| Formula | Symmetry | System | Functional | Unit cell dimension a [Å] | c-axis lattice parameter [Å] | Density [g/cm^3] | Average nearest-neighbor distance [Å] |
|---|---|---|---|---|---|---|---|
| Nb2Zr4C3N3 | P-3m1 | P-3m1 configuration, 33% heteroatomic pairs | PBEsol | 3.211 | 15.75 | 7.423 | 2.256 |